Computed values

DFT-r2SCAN run on Sc2PoS2 [Immm, #71] finished: r2SCAN band gap without spin-orbit coupling = 0.65 eV
DFT-r2SCAN run on Ra2SnO4 [I4/mmm, #139] finished: average electron effective mass = 0.33 m₀
DFT-r2SCAN run on Y2AuZn3Al4 [P-4m2, #115] finished: N(EF) = 0.31 per eV per atom
DFT-HSE06 run on Sr4PtZr3O12 [P-1] finished: calculated energy gap = 3.41 eV
DFT-r2SCAN run on CaNiIn4 [Pmma] finished: bare plasma frequency ωpl = 3.94 eV, rms band velocity at the Fermi level = 6.25 ×10⁵ m/s, resistivity–mean free path product (ρλ) = 21.6 ×10⁻¹⁶ Ω m², minimum unscreened plasma frequency = 3.18 eV, largest principal plasma frequency = 4.35 eV, ρλ product along the best axis = 18.5 ×10⁻¹⁶ Ω m²
DFT-r2SCAN run on CaCuHg2F8 [P-1, #2] finished: site-resolved magnetic moment (Cu) = 0.76 μB
DFT-r2SCAN run on Li4TlInBi2 [P4/mmm, #123] finished: atomic volume = 22.5 A^3/atom
r2SCAN+U run on Sr2FeGe2O7 [P21212] finished: K/μ = 2.77, longitudinal sound velocity = 5.14 km/s, shear wave velocity = 2.54 km/s, mean acoustic wave velocity = 2.85 km/s, Debye temperature θD = 343 K, κ_min = 0.93 W/mK
DFT-r2SCAN run on CuSn2 [Fm-3m, #225] finished: elastic stiffness constant C11 = 114 GPa, elastic stiffness constant C12 = 51.5 GPa, elastic stiffness constant C44 = 6.1 GPa
r2SCAN with spin–orbit coupling run on Ac(NO3)(OH)2 [P21, #4] finished: spin-splitting energy ΔE (VB) = 61 meV, k-linear spin-splitting coefficient of the valence band = 0.24 eV Å, CB spin splitting = 6 meV, conduction-band spin-splitting coefficient α = 0.09 eV Å
r2SCAN+rVV10 run on Cu3O2Cl2 [P-1, #2] finished: calculated minimum vertical gap between the valence and conduction bands = 0.77 eV
DFT-r2SCAN run on RhAsSe [Pca21, #29] finished: elastic stiffness constant C11 = 304 GPa, elastic stiffness constant C12 = 61.8 GPa, elastic stiffness constant C13 = 62.6 GPa, elastic stiffness constant C22 = 296 GPa, elastic stiffness constant C23 = 59.8 GPa, elastic stiffness constant C33 = 307 GPa
r2SCAN+rVV10 run on Ag2InSbS4 [Pmn21, #31] finished: bulk modulus B0 = 44 GPa
r2SCAN shifted to the HSE06 gap with spin–orbit coupling run on PtHBr [Ama2] finished: refractive index na at 589 nm = 3.63, nb(589 nm) = 3.04, refractive index along the c axis at 589 nm = 2.42
DFT-r2SCAN run on VCr2Ga2 [C2/m, #12] finished: magnetic moment per atom = 0.00 Bohr magnetons per atom
DFT-r2SCAN run on HfZrAl [P63/mmc, #194] finished: λ at the reflectance dip = 650 nm, reflectance R(λ_dip) = 48 %
DFT-r2SCAN run on Sr2ZrPt7Ge3 [I-4m2, #119] finished: Zr 4d orbital occupancy per atom = 2.9, band center ε_4d − EF of occupied Zr states = -3.87 eV, Pt 5d orbital occupancy per atom = 9.0, band center ε_5d − EF of occupied Pt states = -3.72 eV, Ge 4s orbital occupancy per atom = 1.5, band center ε_4s − EF of occupied Ge states = -9.20 eV
DFT-r2SCAN run on GdOs2Si2 [I4/mmm, #139] finished: site-resolved magnetic moment (Gd) = 7.09 μB
DFT-r2SCAN run on Ca3Ag2 [P4/mbm, #127] finished: ε1 at 633 nm = -11, imaginary permittivity ε″ at 633 nm = 6.4
DFT-r2SCAN run on LiY4Se5 [I4/m] finished: atomic volume = 23.4 A^3/atom
DFT-r2SCAN run on YRhPd2B [P4/mmm, #123] finished: imaginary part of the dielectric constant due to interband transitions at 3 eV = 12, imaginary part of the dielectric constant due to interband transitions at 5 eV = 7.9
r2SCAN+rVV10 run on CuSnSb2 [I-42d, #122] finished: ε1 at 633 nm = 4.0, imaginary permittivity ε″ at 633 nm = 8.0
DFT-r2SCAN run on K2H2P2O6·H2O [P21/c, #14] finished: VB1–VB2 splitting = 0.00 eV
DFT-r2SCAN run on Li4ICl3 [Pmn21, #31] finished: effective mass of electrons along the crystallographic c axis = 0.46 m₀, electron effective mass along [010] = 0.48 m₀, electron effective mass along a = 0.50 m₀